Formula	Symmetry	Theory	λ (r2SCAN, 0.1 holes/atom)	Logarithmic average frequency of the Eliashberg function α²F(ω) from r2SCAN with 0.1 doped holes per atom [meV]	Superconducting T_c from an anisotropic r2SCAN calculation at a hole concentration of 0.1 per atom [K]	r2SCAN T_c for p-type doping of 0.1 holes per atom [K]
CuGePS	R3m, #160	DFT (r2SCAN)	0.15	16.2	0.0	0.0
MgCd2S3	Cmc21, #36	DFT (r2SCAN)	0.30	8.8	0.0	0.0
InAl2P3	Cc, #9	DFT (r2SCAN)	0.38	19.2	0.5	0.5
Sn2Sb2Te5	P-3m1	DFT (r2SCAN)	0.94	7.4	5.6	5.5